Calculated properties

Formula, Symmetry, Case, Functional, Remark, Substitutional energy [eV]
Ti3Mn2, P4/mmm, "Ni substituting for Mn (site 1 of 2), 1 in 16", BEEF-vdW, doubtful: it includes the strain energy of another functional's geometry, -0.64
Y5Si3, P63/mcm, "Pd substituting for Y (15-fold site), 1 in 20", HSE06, doubtful: it includes the strain energy of another functional's geometry, 1.42
tetragonal PdMnNb2, No. 123, "Cu replacing Pd, 1-in-8 replacement", HSE06, -, 1.26
orthorhombic HgCd2Se2Te, No. 44, "S replacing Te, 1-in-5 replacement", SevenNet-0 (machine-learned potential), -, -0.06
enargite-type copper(I) tetrathiophosphate, -, "Sn replacing Cu (site 1 of 2), 1-in-12 replacement", HSE06, doubtful: it includes the strain energy of another functional's geometry, 2.63
PtCu3, Pm-3m, "As substituting for Pt, 1 in 8", BEEF-vdW, doubtful: it includes the strain energy of another functional's geometry, 0.48
tetragonal LaBaO, No. 129, "C replacing O, 1-in-8 replacement", PBEsol, doubtful: it relaxed to a cell whose proportions differ from the given one's by over 8%, 5.83
cubic magnesium dioxide, -, "Li replacing Mg, 1-in-16 replacement", HSE06, doubtful: it includes the strain energy of another functional's geometry, 4.13
C15 V2Ta, -, "Sc replacing vanadium, 1-in-16 replacement", r2SCAN+SOC, -, 2.29
monoclinic Sb2AsS2, No. 12, "Mn replacing Sb (3-fold site), 1-in-12 replacement", rVV10, -, 0.87
monoclinic SnPdSe4, No. 12, "N replacing Se (next to 2 Pd and 1 Sn), 1-in-24 replacement", PET-OMat-S+D3(BJ) (machine-learned potential), -, 3.16
cubic elemental rhodium, No. 225, "substitutional Co dopant, 1-in-27 replacement", vdW-DF-C09, doubtful: it includes the strain energy of another functional's geometry, 0.34